DFT results

Task: estimate the AM05 result for layered hexagonal MgMoN₂ (+3% shear strain between [11-20] and [0001]).
Answer: energy relative to the unstrained cell 4.765 meV/atom and shear stress 5.312 GPa

Q: What does HSE06+D3 give for As₂S₂Se in No. 160 (+1% biaxial strain in the (0001) plane)?
A: The computed smallest direct gap is 1.197 eV, the hole mass (harmonic mean over directions) is 0.485 m_e, the energy relative to the unstrained cell is 1.992 meV/atom and the mean in-plane stress, positive in tension is 1.507 GPa.

Task: estimate the r2SCAN meta-GGA result for MnBPb in No. 11.
Answer: volume 18 Å³ per atom

Q: What does r2SCAN meta-GGA give for In₄AlN₄As in No. 160 (+2.4% uniaxial strain along [0001]) (remark: doubtful)?
A: The energy relative to the unstrained cell is 5.881 meV/atom.